Calculated properties

uncovered (100) face of copper, surface Cu atom (bonded to 8 Cu, and to C of the adsorbate; 0.1 Å above the adsorbate-free surface's top heavy atom) beside intact adsorbed pyridine, θ = 0.99 nm⁻²; RPBE ΔSCF on r²SCAN+rVV10 geometries (remark: its lab check passed, but had no case like this); core-level Cu 2p3/2 binding energy (from the Fermi level, calibrated to one measured line): 932.77 eV; core-level Cu 2p3/2 binding-energy shift (relative to the substrate's own line): -0.04 eV